Computed values

With r²SCAN+rVV10, we obtain for a neutral O monovacancy (site 2 of 2) in SnCoSc₂O₆ (R3) (40-atom simulation cell, with respect to the elemental phases) a formation energy of 5.43 eV. Calculations on the Pt₂RuSc₃ (101̄0) surface (P3̄m1) (film thickness 7.9 Å) with DFT-r2SCAN yield a surface energy of 1.71 J/m2.